DFT results

Lu2NbVO8 in C2, No. 5, at a pressure of 1.5 GPa by PBEsol → theoretical electronic band gap 2.6 eV
ordered Ir2Si0.5Ge0.5 in Pmn2_1, No. 31, shear strain of +1.8% between the [100] and [001] directions by HSE06 → theoretical electronic band gap 0.0 eV
Hf2TeSH2Br2 in Pm, No. 6 by evGW0@PBEsol → theoretical electronic band gap 2.5 eV
hexagonal Rb2MnF6, magnetic ordering: ferromagnetic by r2SCANh → theoretical electronic band gap 5.0 eV
CH2Br2 in C2/c by r2SCANh → theoretical electronic band gap 5.3 eV
LaCuS3 in R-3c, No. 167 by HSE06 → theoretical electronic band gap 0.0 eV
ZrCuGe in P4/nmm, No. 129 by LDA → theoretical electronic band gap 0.0 eV
Ru4IrCo in P3m1, No. 156, ε_[11-20] = -2.4%, uniaxial by PBEsol → theoretical electronic band gap 0.0 eV